{"formula": "T2-phase NaNbO₃", "xc": "CHGNet 0.3.0 (machine-learned potential)", "energy per atom referenced to the Pm3̄m structure [meV/atom]": -12.41}
{"formula": "HfO₃Pb", "sg": "P4mm, No. 99", "xc": "DFT-r2SCAN", "energy per atom referenced to the Pm3̄m structure [meV/atom]": -30.85}
{"formula": "AlO₃Y", "sg": "R3̄c, No. 167", "xc": "DFT-r2SCAN", "energy per atom referenced to the Pm3̄m structure [meV/atom]": -95.70}
{"formula": "rhombohedral BaO₃Ti", "xc": "SevenNet-0 (machine-learned potential)", "energy per atom referenced to the Pm3̄m structure [meV/atom]": -12.91}